We ran LAK with a full core hole on r2SCAN geometries on an O atom (neighbours Ga at 1.82 Å (which has 4 O), Ga at 1.86 Å (4 O), In at 2.06 Å (6 O)) in amorphous form of InGaZnO₄ (sample 3, generated by quenching, no defect introduced, smeared by 1 eV, energy axis anchored to the peak position measured for ZnO) (remark: such values missed their lab check; a learned potential made the glass) and found that its O K-edge absorption threshold (taken at a cross-section of 0.25 Mb) is 532.50 eV, its centroid energy of the O K-edge absorption spectrum between 528 and 548 eV is 538.98 eV, its energy position of peak 1 of 3 in the O K-edge X-ray absorption near-edge structure is 537.8 eV, its O K-edge photoabsorption peak location (no. 2 of 3) is 539.6 eV and its O K-edge photoabsorption peak location (no. 3 of 3) is 545.8 eV. We ran optB86b-vdW on r2SCAN geometries on vacancy-assisted Ag migration in RuAl (Pm3̄m, cubic) (substitutional on the Al site, paired with V_Al) (remark: not checked against measurements; a structure wasn't relaxed in its final electronic state; a lower, disordered structure isn't counted; the vacancy wasn't relaxed in its final electronic state) and found that its solute–vacancy binding energy (positive = attractive) is 0.46 eV. When a Ga atom (bonded to 6 O at 1.89 to 2.10 Å) in a-In–Ga–Zn–O with cation ratio In:Ga:Zn = 2:1:2 (non-defective cell, melt-quench realization 4) is calculated with r2SCAN with semicore states (remark: such values missed their lab check; a learned potential made the glass; the sign means little, as η is near 1), the gallium-71 quadrupolar coupling C_Q is 15.4 MHz. When Cl adsorbed on clean Pt(111), coverage 1.2 nm⁻² (A = 0.80 nm² per surface cell) is calculated with r2SCAN+rVV10 (remark: r2SCAN+rVV10's magnetism here may be an artefact), the pre-modification mean Bader charge of surface Pt that becomes bonded to 1 added Cl is -0.05 e, the q_Pt from Bader analysis, averaged over surface Pt with 1 bonded added Cl, after modification is 0.06 e, the initial mean bond distance to back-bonded Pt neighbours, intact bonds, for surface Pt that takes up 1 added Cl is 2.782 Å and the mean d(Pt–Pt) of intact back bonds, post-modification, surface Pt with 1 added Cl is 2.813 Å. We ran r²SCAN on Be-Sn co-doped wurtzite AlN with 4.17% Be and 4.17% Sn on the cation sites (relaxed lattice parameters and positions (zero stress), one Al₄₄Be₂Sn₂N₄₈ SQS, no configurational averaging) (remark: not checked against measurements) and found that its lattice parameter a is 3.113 Å and its lattice constant c is 4.992 Å. When the aqueous half-reaction [MoO(OH)4]⁻ + H2O + H⁺ + e⁻ ⇌ [Mo(OH)5(H2O)]⁻ is calculated with ωB97M-V/SMD//B3LYP-D4 with no outer waters (remark: this method missed its lab check; the method's mean absolute error on like measurements is 0.49 V), the standard potential E° vs. SHE is -0.77 V. We ran a collision-limit estimate on PBE0-D3(BJ) on the gas-phase reaction GaH3(NMe3) → GaH3 + NMe3 (remark: not checked against measurements) and found that its log₁₀ of the upper-bound high-pressure-limit rate coefficient in s⁻¹ at 200 °C is 6.2, its log₁₀ of the upper-bound high-pressure-limit rate coefficient in s⁻¹ at 300 °C is 8.1 and its log₁₀ of the upper-bound high-pressure-limit rate coefficient in s⁻¹ at 400 °C is 9.4. When S on Si's site in 4H-SiC (P63mc) (on the quasi-cubic site of Si, net spin 1 μB at charge -1 and 0 μB at charge -2) is calculated with DD-r2SCAN, the configuration-coordinate difference ΔQ between the q = -1 and q = -2 equilibrium geometries is 1.02 amu^½ Å and the maximum atomic displacement between charge states -1 and -2 is 0.21 Å. We ran PBEsol on the band of the Ga-N stretch of NH2 bonded to Ga (mixed with the antisymmetric Ga-N stretch of NH bonded to three Ga; skeletal bend at NH bonded to three Ga; 6 modes per cell) on saturated GaN(101̄0) with one Ga–NH₂ bond per topmost Ga and one N–H bond per topmost N (A_cell = 1.0 nm²) (remark: not checked against measurements) and found that its absolute IR intensity A per cell (E-field perpendicular to the surface) is 95 km/mol. We ran ωB97M-V without VV10//ωB97X-D3(BJ) on gaseous W(CO)(N2) (name: carbonyl(dinitrogen)tungsten) (remark: a ground state's spin is unsure) and found that its electric dipole moment is 2.60 D. We ran optB88-vdW//r2SCAN+rVV10 on the reaction [C5H13O2Si]* + Ru(tmm)(CO)3 → [C5H13O2Si]Ru(tmm)(CO)2* + CO (Ru(tmm)(CO)3 = tricarbonyl(trimethylenemethane)ruthenium) at a full inhibitor layer of trimethoxy(propyl)silane (bound by Si(nPr)(OMe)3 + H* → SiC5H13O2* + CH4O; 2.0 per nm²) on a-WO₃ with 4.1 OH/nm² (W native oxide model) (slab cell with a surface area of 1.46 nm²) (remark: not checked against measurements; one patch of a glass that a learned potential made) and found that its reaction energy with the products still adsorbed, referenced to the separated reactants is 0.62 eV and its ΔE_rxn (separated reactants → separated products) is 0.94 eV. We ran HSE06 on the vacancy-Li pair (V_{N}–Li_{Al}) in wurtzite AlN (P6₃mc, hexagonal) (ground-state structure at each charge state q) (remark: not checked against measurements) and found that its (0/−) defect level above the top of the valence band is 2.02 eV, its dε(0/-1)/dP, referenced to the VBM is -22 meV/GPa and its pressure coefficient of the (0/-1) transition level relative to the conduction band, as depth below the CBM is 65 meV/GPa.